Calculated properties

Q: What does PW91 give for In2GaAlS6 (space group R3)?
A: The theoretical E_g is 0.6 eV.